Simulation summary

| Crystal | Case | Theory | Remark | Harmonic O-H stretching frequency [cm⁻¹] | Oxygen–hydrogen bond length [Å] | Bader charge of H [e] |
|---|---|---|---|---|---|---|
| H_i in amorphous InGaZnO<sub>4</sub> | q = -1, hydroxyl, d(O–Zn) = 2.08, 2.16 Å, d(O–In) = 2.11 Å, d(H···O) = 1.61 Å to the next O | r²SCAN | a learned potential made the glass; this method's wavenumbers just missed their lab check | 2926 | 1.006 | 0.62 |
| amorphous indium gallium zinc oxide (In:Ga:Zn = 2:3:1 in atomic ratio) with interstitial hydrogen | total charge -1, hydroxyl O with neighbours Ga (1.85 Å) and Zn (2.11 Å), 2.02 Å between H and the next O | r²SCAN | a learned potential made the glass; this method's wavenumbers just missed their lab check | 3463 | 0.980 | 0.60 |
| hydrogen interstitial (H_i) in amorphous In-Zn oxide with In:Zn = 1:3 | q = -1, hydroxyl, d(O–Zn) = 2.05, 2.25 Å, d(O–In) = 2.21 Å, d(H···O) = 2.51 Å to the next O | r²SCAN | a learned potential made the glass; this method's wavenumbers just missed their lab check | 3128 | 0.989 | 0.48 |